At the PBEsol+D3(BJ) level, a 2D sheet of InGa3TeSe3 (#8) (2-layer-thick film) (remark: doubtful) shows an EA of 4.48 eV.
At the HISS+SOC level, a (001)-oriented Cs3H2F surface (#71) (6.5 Å thick film) shows an EA of 0.76 eV.
According to TASK, a sheet of GaAlSe3 (Cmc21) (3 layers) has an EA of 3.33 eV.
According to DFT (LDA), a film, in (10-10) orientation, of PbSnS2 (~8 Å thick ({211} of the parent cubic lattice)) has an EA of 4.49 eV.
At the vdW-DF-C09 level, a (10-11)-oriented ilmenite zinc tin trioxide surface (4.4 Å thick film) shows an EA of 4.94 eV.
At the HSE12s level, a (010)-oriented scandium orthoaluminate surface (#11) (11.3 Å thick film) shows an EA of 1.43 eV.
At the DFT (LDA) level, a sheet of Ge3AsP2 (C2/m) (1 layer) shows an EA of 3.94 eV.
According to DFT-r2SCAN, a (100)-oriented Ga5N2P3 surface (#44) (7.1 Å thick film) has an EA of 3.83 eV.